Calculated properties

compound & system & functional & remark & 0 K thermochemical limit for the reaction [eV] \\
\hline
gas-phase dissociative ionization e⁻ + Hdmae → (CH3)2NCHCH2OH⁺ + H + 2 e⁻ & parent molecule: 2-dimethylaminoethanol & CCSD(T)//ωB97X-D3(BJ) & - & 9.23 \\
O⁻ + MoF$_{2}$⁺ ion-pair channel of gas-phase MoOF$_{2}$ under electron impact & - & B2GP-PLYP-D3(BJ)//ωB97X-D3(BJ) & not checked against measurements & 14.32 \\
the gas-phase ion-pair formation e⁻ + Te(tBu) → Te⁻ + tBu⁺ + e⁻ & - & CCSD(T)//ωB97X-D3(BJ) & not checked against measurements & 6.94 \\
gas-phase reaction e + SiHFClBr → SiFClBr + H⁺ + 2e & - & PBE0-D3(BJ)//ωB97X-D3(BJ) & not checked against measurements & 17.37 \\
gas-phase reaction e + TaHCl → TaH + Cl⁺ + 2e & - & ωB97M-V//ωB97X-D3(BJ) & not checked against measurements; includes a large, rough spin-orbit shift; a ground state's spin is unsure & 17.70 \\
gas-phase dissociative ionization e⁻ + c-C4F7 → C4F6 (SMILES FC1(F)[C]C(F)(F)C1(F)F) + F⁺ + 2 e⁻ & parent molecule: heptafluorocyclobutyl radical & ωB97M-V//ωB97X-D3(BJ) & not checked against measurements & 22.75 \\
gas-phase dissociative electron attachment e⁻ + SiMe2(SiMe3) → SiMe2⁻ + SiMe3 & - & r²SCAN-D4//ωB97X-D3(BJ) & not checked against measurements & 1.85 \\
gas-phase dissociative electron attachment e⁻ + Ti(C5Me5)(OMe)3 → Ti(C5Me5)(OMe)2 + OCH3⁻ & - & PBE0-D3(BJ)//ωB97X-D3(BJ) & not checked against measurements & 2.08 \\
the gas-phase ion-pair formation e⁻ + MoFCl → MoF⁺ + Cl⁻ + e⁻ & - & CCSD(T)//ωB97X-D3(BJ) & not checked against measurements & 8.54 \\
Cl⁻ + SiHFI⁺ ion-pair channel of gas-phase SiHFClI under electron impact & - & CCSD(T)//ωB97X-D3(BJ) & not checked against measurements & 8.91 \\
the gas-phase dissociative electron attachment e⁻ + SnH2(NHMe2) → SnH(NHMe2)⁻ (as loosely held pieces) + H & - & PBE0-D3(BJ)//ωB97X-D3(BJ) & not checked against measurements & 2.04 \\
gas-phase reaction e + CrO$_{2}$Cl → CrO$_{2}$ + Cl⁺ + 2e & - & B2GP-PLYP-D3(BJ)//ωB97X-D3(BJ) & not checked against measurements; the double hybrid and the other functionals disagree; spin-contaminated & 14.96 \\